Calculated properties

OH-terminated α-cristobalite SiO₂(101) (4.9 single silanols/nm²), etch step (*O)3SiF + HCl(g) → (*O)2SiClF + *OH (HCl breaking the Si-O back bond), 1.63 nm² cell by ωB97M-V//r2SCAN+rVV10 (remark: r2SCAN+rVV10 missed its lab check on barriers) => energy barrier from the adsorbed state 1.60 eV, ΔETS (relative to the separated reactants) 1.16 eV, reverse reaction barrier 0.37 eV